| crystal | symmetry | system | theory | remark | formation enthalpy [eV] |
|---|---|---|---|---|---|
| LaRhNiGa2 | P4/nmm | neutral Rh-on-Ni antisite, 30-atom cell, from the pure elements | MS-B86bl | doubtful: it includes the strain energy of another functional's geometry | -0.54 |
| trigonal ordered Mg0.5Cd0.5S0.5Se0.5 | P3m1, no. 156 | neutral H interstitial (H(i)), 48-atom simulation cell, with respect to the elemental phases | hybrid DFT (HSE06) | doubtful: it includes the strain energy of another functional's geometry | 2.28 |
| TiFe7 | Im-3m | neutral Fe vacancy (next to 6 Fe and 2 Ti), 32-atom cell, Ti-rich | PET-OMat-S (machine-learned potential) | - | 1.68 |
| monoclinic S8 Zr5 | C2/m, no. 12 | neutral vacant Zr site (Va(Zr)) (site 3 of 3), 26-atom supercell, Zr-rich conditions | DFT (PBEsol) | - | 3.87 |
| Ca2VMnO7 | Cm | neutral O vacancy (site 4 of 5), 33-atom cell, from the pure elements | optB88-vdW | doubtful: it includes the strain energy of another functional's geometry | 2.87 |
| monoclinic Cl2 Mn2 S1 | C2/m, no. 12 | neutral S on the Cl site (S(Cl)), 30-atom simulation cell, with respect to the elemental phases | optB88-vdW | doubtful: it includes the strain energy of another functional's geometry | 1.53 |
| triclinic C7 Ta6 W1 | P-1, no. 2 | neutral B interstitial (B(i)), 42-atom simulation cell, with respect to the elemental phases | optPBE-vdW | doubtful: it includes the strain energy of another functional's geometry | 3.36 |
| rhombohedral F1 K1 O6 Te3 | R-3, no. 148 | neutral O self-interstitial (O(i)), 44-atom simulation cell, with respect to the elemental phases | BEEF-vdW | doubtful: it includes the strain energy of another functional's geometry | 0.58 |
| monoclinic ordered CdS0.4Se0.6 | Cm, no. 8 | neutral vacant S site (Va(S)) (site 2 of 2), 30-atom simulation cell, with respect to the elemental phases | hybrid DFT (HSE06) | - | 3.09 |
| hexagonal Cu1 K1 Te1 | P-6m2, no. 187 | neutral K self-interstitial (K(i)), 24-atom simulation cell, with respect to the elemental phases | PET-OMat-S (machine-learned potential) | - | 1.28 |
| CaB2S4 | Cc | neutral S vacancy (site 2 of 4), 42-atom cell, from the pure elements | hybrid DFT (HSE06) | - | 3.20 |
| Mg6LaCu2 | P4/mmm | neutral Mg-on-La antisite, 72-atom cell, from the pure elements | DFT (PBEsol) | - | 1.21 |
| monoclinic C2 N3 Ti8 | C2/m, no. 12 | neutral vacant N site (Va(N)) (site 2 of 2), 26-atom simulation cell, with respect to the elemental phases | hybrid DFT (HSE06) | doubtful: it includes the strain energy of another functional's geometry | 4.71 |
| monoclinic Ge7 Si5 | Pm, no. 6 | neutral vacant Ge site (Va(Ge)) (site 6 of 7), 24-atom supercell, Si-rich conditions | r²SCAN+SOC | doubtful: it includes the strain energy of another functional's geometry | 3.66 |
| tetragonal Ir1 Ni2 Pd1 Si2 | P4mm, no. 99 | neutral Pd on the Si site (Pd(Si)) (next to 1 Ir, 4 Ni and 4 Pd), 24-atom simulation cell, with respect to the elemental phases | DFT (PBEsol) | - | 3.86 |
| tetragonal C2 Si1 Ta2 V1 | I4mm, no. 107 | neutral vacant Ta site (Va(Ta)) (5-fold site), 30-atom simulation cell, with respect to the elemental phases | hybrid DFT (HSE06) | doubtful: it includes the strain energy of another functional's geometry | 5.20 |
| In2GaAl3Sb6 | P1 | neutral Sb vacancy (site 3 of 3), 36-atom cell, from the pure elements | DFT (PBEsol) | doubtful | 2.64 |
| La2Pd3AuSb4 | P-4m2 | neutral Sb vacancy (site 2 of 3), 30-atom cell, from the pure elements | DFT (PBEsol) | doubtful: the cell's symmetry or starting geometry may have kept it from a lower structure | 1.28 |
| monoclinic ordered Ba0.25Ca0.75Al2 | Cm, no. 8 | neutral Ca self-interstitial (Ca(i)), 36-atom simulation cell, with respect to the elemental phases | optPBE-vdW | doubtful: it includes the strain energy of another functional's geometry | 3.70 |
| trigonal Mo3 Nb1 S2 Se6 | P3m1, no. 156 | neutral vacant Mo site (Va(Mo)) (site 3 of 3), 36-atom simulation cell, with respect to the elemental phases | vdW-DF-cx | doubtful: it includes the strain energy of another functional's geometry | 5.63 |
| monoclinic ordered In0.6Al0.4P0.8Sb0.2 | Cm, no. 8 | neutral vacant In site (Va(In)) (site 3 of 3), 30-atom simulation cell, with respect to the elemental phases | hybrid DFT (HSE06) | doubtful: it includes the strain energy of another functional's geometry | 4.76 |
| vacancy-ordered double perovskite Rb2ZrCl6 | - | neutral vacant Zr site (Va(Zr)), 36-atom simulation cell, with respect to the elemental phases | WC | doubtful: it includes the strain energy of another functional's geometry | 13.87 |
| Ga2Al2AsSb3 | Pmm2 | neutral Al vacancy, 32-atom cell, from the pure elements | DFT (r2SCAN) | - | 3.12 |
| trigonal Mn3 Ta1 | P3m1, no. 156 | neutral vacant Ta site (Va(Ta)) (next to 12 Mn and 4 Ta), 36-atom supercell, Ta-rich conditions | r²SCAN+rVV10 | not the ground state; doubtful: it includes the strain energy of another functional's geometry | 3.46 |
| MgHgSe2 | P1 | neutral Hg vacancy (site 1 of 2), 32-atom cell, from the pure elements | DFT (r2SCAN) | - | 1.67 |
| Mg14YMn | P-6m2 | neutral Mg vacancy (next to 10 Mg and 2 Y), 32-atom cell, from the pure elements | DFT (PBEsol) | - | 0.90 |
| Ga5Al3As4Sb4 | Cm | neutral As vacancy (site 2 of 4), 32-atom cell, from the pure elements | r²SCAN+D4 | doubtful | 3.49 |
| monoclinic N6 Y1 Zr5 | C2/m, no. 12 | neutral vacant Zr site (Va(Zr)) (site 2 of 3), 36-atom simulation cell, with respect to the elemental phases | MACE-MPA-0 (machine-learned potential) | - | 2.91 |
| WMo7 | P4/mmm | neutral Mo-on-W antisite, 32-atom cell, W-rich | r²SCAN+SOC | - | 0.00 |
| In5S7 | C2/m | neutral In vacancy (site 3 of 3), 36-atom cell, S-rich | PBEsol+D3(BJ) | doubtful: it includes the strain energy of another functional's geometry | -0.36 |
| rhombohedral Au1 In1 Pt1 Sr1 | R3m, no. 160 | neutral vacant Sr site (Va(Sr)), 32-atom simulation cell, with respect to the elemental phases | DFT (r2SCAN) | - | 3.57 |
| hexagonal Cu2 Ni7 | P-62m, no. 189 | neutral vacant Ni site (Va(Ni)) (13-fold site), 27-atom supercell, Cu-rich conditions | SOGGA | doubtful: it includes the strain energy of another functional's geometry | 1.88 |